HSE run on zinc blende GaAs, nearest-neighbor As_Ga–Sn_Ga pair, charge 0, spin 1/2, about Cs symmetry, nucleus: As with 3 Ga at 2.43 to 2.45 Å and 1 As at 2.51 Å, 2.51 Å from the atom with the most spin, mean of 2 alike (remark: the isotropic part lacks core polarization; in a test radical the isotropic part was over 25% off the all-electron value) finished: A_iso(⁷⁵As) = 111 MHz, ⁷⁵As dipolar hyperfine coupling A_dip (A∥ = A_iso + 2A_dip) = 32.2 MHz